compound  symmetry  theory  result
tetragonal InZn₁₁  I4₁/amd, no. 141  r2SCAN  intensity reflection coefficient at 450 nm 83 %; intensity reflection coefficient at 550 nm 83 %; intensity reflection coefficient at 633 nm 83 %; intensity reflection coefficient at 650 nm 82 %
3R-Co₇Gd₂  -  r2SCAN  real part of the relative permittivity at 633 nm -1.3; imaginary part of the dielectric function at 633 nm 25
YSc3Cu4  P4/mmm  r2SCAN  Vzz(Y) -0.88 ×10²¹ V/m²; (Vxx − Vyy)/Vzz at the Y site 0.00; Vzz(Cu) 1.19 ×10²¹ V/m²; (Vxx − Vyy)/Vzz at the Cu site 0.15; Cu quadrupolar coupling magnitude 6.34 MHz; highest nuclear quadrupole resonance frequency of copper 3.18 MHz
triclinic Cu(NO₃)₂·6H₂O  P1̄, no. 2  HSE06  maximum magnitude of the atomic-sphere moment μ(Cu) 0.81 μB
trigonal Ru₂Ni₂La₃P₄  P3̄m1, no. 164  r2SCAN  Ru quadrupolar coupling magnitude 48.9 MHz; highest nuclear quadrupole resonance frequency of ruthenium 14.7 MHz
tetragonal Ag₂La₂O₂TeSe  P4mm, no. 99  HSE06  calculated smallest direct band-gap energy Eg,dir 2.05 eV; calculated energy gap including spin-orbit interaction 1.83 eV; calculated smallest direct gap including spin–orbit coupling (SOC) 1.83 eV
tetragonal FeMn₂Cr  P4/mmm, no. 123  r2SCAN  formation energy 0.1 eV per atom
triclinic CuCs₂I₈  P1̄, no. 2  r2SCAN+rVV10  absolute value of the spin moment μS at the Cu site (SOC included) 0.28 μB
tetragonal Sn₄Rh₃MgLa₂  P4̄m2, no. 115  r2SCAN  nearest-neighbour Rh–Sn distance 2.60 Å; nearest-neighbour Mg–Sn distance 2.77 Å; nearest-neighbour La–Rh distance 3.45 Å
orthorhombic KHCO₂  Cmcm, no. 63  r2SCAN  effective mass of holes in the b direction 1.8 m0; a-axis hole effective mass 5.9 m0; hole effective mass along c 8.0 m0
tetragonal Cs₄PoS  P4/mmm, no. 123  r2SCAN+rVV10  me* 0.35 m0
tetragonal Al₂ScGe  I4/mmm, no. 139  r2SCAN  number of electrons in occupied 3d states per Sc atom 2.2; normalized first moment of the occupied Sc 3d projected density of states about EF -1.99 eV; number of electrons in occupied 3p states per Al atom 2.1; normalized first moment of the occupied Al 3p projected density of states about EF -3.58 eV; number of electrons in occupied 4s states per Ge atom 1.4; normalized first moment of the occupied Ge 4s projected density of states about EF -8.25 eV